Computed values

crystal & symmetry & method & remark & total magnetic moment per atom [Bohr magnetons per atom] \\
\hline
K2AlF5 & P4/mmm & DFT-HSE06 & - & 0.00 \\
monoclinic Br6GdKNa2 & P2_1, #4 & r2SCAN+rVV10 & the magnetic order is undecided & 0.70 \\
La2SnI2 & P-3m1 & DFT-r2SCAN & - & 0.00 \\
La6Mg7Ag5 & P-62m & DFT-PBE & - & 0.00 \\
tetragonal Ba2O6ReTi & P4/mmm, #123 & DFT-r2SCAN & - & 0.00 \\
La$_2$CuMnO$_6$ & I4/m, #87 & DFT-r2SCAN & - & 0.00 \\
Tl$_3$PbF$_5$ & P4/nmm, #129 & r2SCAN+rVV10 & - & 0.00 \\
NaMnCl$_4$ & Fdd2, #43 & r2SCAN+U & - & 0.67 \\
KMgAlF$_6$ & Imma, #74 & DFT-PBE & - & 0.00 \\
WCrB & P$\bar{6}$2m, #189 & DFT-PBE & - & 0.00 \\
Li3AuO3 & P42/mnm & r2SCAN+rVV10 & - & 0.00 \\
hexagonal O3PbPt & P6_3, #173 & DFT-HSE06 & - & 0.00 \\